Simulation summary

Q: What does r2SCAN meta-GGA give for a (101)-oriented surface of Zn₄Cu₅Ag in P4/mmm, tetragonal (slab thickness = 5.7 Å) (remark: doubtful: the k-mesh, or the interpolation on it, may be too coarse)?
A: The density of states within about 0.2 eV of the Fermi level is 0.331 states/eV per atom.

Q: What does vdW-DF-cx give for a neutral H interstitial in ZnSn2 in Fm-3m (24-atom cell) (remark: doubtful)?
A: The density of states within about 0.4 eV of the Fermi level is 0.374 states/eV per atom.

Task: estimate the DFT (PBEsol) result for Fe substituting for Au in TiAu2 in I4/mmm (1 in 18).
Answer: density of states within about 0.4 eV of the Fermi level 0.541 states/eV per atom, net spin moment of the cell 0.000 μB and largest spin moment on one atom 0.000 μB

Q: What does HSE06 hybrid DFT give for neutral antisite W on the Mo sublattice (W(Mo)) in Al₃MoW₂N₆ in P3m1, trigonal (calculated in a cell of 48 atoms) (remark: doubtful: the cells may differ in a second way, such as a distortion that only some of them made, so their differences needn't come from the stated change)?
A: The net spin moment of the cell is 0.092 μB and the largest spin moment on one atom is 0.022 μB.

Task: estimate the PBEsol+DMFT result for the (10-10) surface of CoNiW2P4 in P-3m1 (8.6 Å film).
Answer: largest lasting moment of a d shell in the paramagnet 0.142 μB, largest instantaneous moment of a d shell 1.356 μB and mass enhancement of the quasiparticles 1.113

Task: estimate the DD-r2SCANH result for substitutional Ga on the Zn site (Ga(Zn)) (site 3 of 3) in Zn₅CdTe₆ in R3, rhombohedral (on 1 of 20 sublattice sites).
Answer: calculated widest gap near the Fermi level 1.395 eV and largest spin moment on one atom 0.207 μB

Q: What does PET-OMAD-S (machine-learned potential) give for BaCaCd in P21/m?
A: The volume is 39.6 Å³/atom.

Q: What does TPSS give for W₃NbS₆Se₂ in Imm2, orthorhombic (remark: doubtful)?
A: The density of states within about 0.4 eV of the Fermi level is 0.273 states/eV per atom.

Q: What does rev-vdW-DF2 give for a 2D sheet of AlSe in P6₃mc, hexagonal (2-layer stack)?
A: The electron affinity is 4.12 eV.

Q: What does DFT-LDA give for substitutional Ga on the Zn site (Ga(Zn)) in ZnRh₃Ca₂ in R3̄m, rhombohedral (on 1 of 4 sublattice sites)?
A: The density of states within about 0.4 eV of the Fermi level is 0.853 states/eV per atom.

Q: What does SevenNet-l3i5 (machine-learned potential) give for a (001)-oriented surface of Zr₂YN₃ in I4/mmm, tetragonal (slab thickness = 7.0 Å)?
A: The surface energy is 1.42 J/m2.

Task: estimate the DFT (PBEsol) result for a neutral F-site vacancy (V(F)) in GaFeRbF₆ in P312, trigonal (calculated in a cell of 27 atoms).
Answer: calculated gap between filled and empty levels 0.000 eV